First-principles data

rhombohedral ordered Cd0.5Hg0.5Se0.5Te0.5 (11-20) [#160], d_slab = 6.7 Å by HSEsol → electron affinity 4.18 eV
monoclinic SrCa2Zn9 [#12], point defect Hg_Zn (site 3 of 3), substitution level 1/27 by r2SCAN → density of states within about 0.4 eV of the Fermi level 0.391 states/eV per atom
Sc6Zr2Ag, (10-10) surface slab, thickness ≈ 15 Å, indices referred to the ordered cell by HSE06 → density of states within about 0.2 eV of the Fermi level 1.089 states/eV per atom
MnGaGe [P4/nmm], V substituting for Ga, 1 in 8 by r2SCAN (remark: doubtful) → lattice constant a 4.048 Å, lattice constant c 5.868 Å, mean distance from the doped site to its 9 nearest neighbours 2.681 Å, change in volume per atom 0.525 %
hexagonal WN [#187] by r2SCAN → lattice constant a 2.854 Å, lattice constant c 2.887 Å; vs measured: a = 2.893, c = 2.826 Å (delta, hexagonal)
monoclinic Sc6AlN7 (001) [#12], d_slab = 13.8 Å by HSE06 → calculated smallest direct gap 1.697 eV
tetragonal TaNb2Mo5 [#139], point defect Zr_Nb, substitution level 1/8 by r2SCAN+SOC (remark: doubtful: it includes the strain energy of another functional's geometry) → substitution energy 0.52 eV
KRhF6 [R-3], (11-20) surface, 3.7 Å film by HSE06 → largest spin moment on one atom 1.185 μB
BaCoS2O8 [R-3], neutral Ba vacancy, 48-atom cell by r2SCAN+rVV10 → calculated widest gap near the Fermi level 1.036 eV, calculated gap between filled and empty levels 0.000 eV
tetragonal MoCoNi2 (100) [#139], d_slab = 5.2 Å by r2SCAN → density of states within about 0.2 eV of the Fermi level 0.894 states/eV per atom, spin polarisation near the Fermi level -5.11 %, largest spin moment on one atom 1.996 μB
orthorhombic Hf2Ta2C3N [#47], point defect V_Ta^0, supercell of 32 atoms by r2SCAN → density of states within about 0.4 eV of the Fermi level 0.206 states/eV per atom
trigonal Tl2GeF6 [#164] by r2SCAN → lattice constant a 5.841 Å, lattice constant c 4.792 Å, density 6.983 g/cm³, mean distance to the nearest neighbour 2.069 Å, shortest distance between two atoms 1.816 Å
tetragonal FrNa2AsS4 [#121], point defect Te_S, substitution level 1/16 by PET-MAD-S 1.6 (machine-learned potential) → substitution energy 0.72 eV
trigonal TaNb6MoC4 [#156], point defect N_i^0, 48-atom supercell, referenced to the pure elements by r2SCAN+SOC (remark: doubtful: it includes the strain energy of another functional's geometry) → formation energy -2.32 eV
CaTi2O4 [Cmcm], Ba substituting for Ca, 16.7% Ba by LDA → density of states within about 0.4 eV of the Fermi level 0.429 states/eV per atom
monoclinic Sb2STe2 [#10], atomically thin sheet, N = 2 layers by HSE06+D3 → electron affinity 4.61 eV
hcp Ag, point defect Pb_Ag, substitution level 1/36 by PBEsol → density of states within about 0.4 eV of the Fermi level 0.266 states/eV per atom
orthorhombic TaIr [#51], point defect As_Ir (site 1 of 2), substitution level 1/12 by PET-OMAD-S (machine-learned potential) → substitution energy 1.43 eV
trigonal LaAlSi2 (11-20) [#164], d_slab = 10.4 Å by BEEF-vdW (remark: doubtful: it includes the strain energy of another functional's geometry) → surface energy 0.98 J/m²
monoclinic Pb3Se2Te (110) [#10], d_slab = 7.6 Å by LDA (remark: doubtful: it includes the strain energy of another functional's geometry) → surface energy 0.59 J/m²
tetragonal BaGaAl [#129], point defect Ga_Al^0, 24-atom supercell, referenced to the pure elements by OFR2 (remark: doubtful: it includes the strain energy of another functional's geometry) → formation energy -0.08 eV
orthorhombic SnGe5 [#20], point defect N_Ge (site 2 of 4), substitution level 1/20 by r2SCAN → density of states within about 0.4 eV of the Fermi level 0.112 states/eV per atom
C14 Laves phase Na2Ba [P63/mmc] by PBEsol → density of states within about 0.4 eV of the Fermi level 0.823 states/eV per atom
trigonal Sm2O2S [#164] by r2SCAN → magnetic moment 2.00 μB per atom
tetragonal BeSiSb2 (110) [#122], d_slab = 12.3 Å by HSE06 → electron affinity 4.51 eV
scheelite HfGeO4 (101), d_slab = 13.2 Å by r2SCAN+rVV10 → electron affinity 2.37 eV
La3Fe2B2N3 [I4/mmm], (100) surface, 7.3 Å film by r2SCAN → mean distance to the nearest neighbour 1.965 Å, distance between the film's outermost nuclei 5.815 Å, shortest distance between two atoms 1.358 Å
orthorhombic Ca2CuO3 [#71], point defect P_O (next to 2 Cu), substitution level 1/15 by r2SCAN+D3(BJ) (remark: doubtful: the average over energy may be far from the value at the Fermi level itself, and can even change the other way) → density of states within about 0.4 eV of the Fermi level 0.198 states/eV per atom
eulytine (Bi4Si3O12), point defect Hf_Bi, substitution level 1/8 by r2SCAN (remark: doubtful) → substitution energy -3.60 eV
SnSi6C [Cm], (010) surface, 7.3 Å film by TM (remark: doubtful: it includes the strain energy of another functional's geometry) → surface energy 1.09 J/m²
orthorhombic SrPd2Al (010) [#59], d_slab = 13.7 Å by HSE06 → work function 3.51 eV
LiFePb2O6, (010) surface slab, thickness ≈ 8 Å, indices referred to the ordered cell by r2SCAN (remark: not the ground state) → work function 5.20 eV